Calculated properties

| Crystal | Symmetry | Case | Theory | Result |
|---|---|---|---|---|
| ScKS2 | R-3m | (10-17)-oriented surface | DFT (r2SCAN) | surface energy per unit area 0.48 J/m² |
| HfGe2O6 | P42/mnm | - | hybrid DFT (HSE06) | magnetic moment per atom 0.00 μ_B/atom |
| GaSc3O6 | R-3 | - | DD-RSH-CAM with spin-orbit coupling | calculated bandgap 7.82 eV |
| Ca2Cu2HfS5 | C2/m | - | DFT (r2SCAN) | shear modulus μ 33 GPa; Young's modulus E 84 GPa |